Computed values

Formula & Space group & Functional & Result \\
\hline
Gd₃NpO₄Br₄ & No. 38 & r2SCAN+rVV10 & distance to the next valence band of its spin 0.00 eV \\
Ta3MoMn2 & P4/mmm & r2SCAN & energy of formation -0.10 eV/atom \\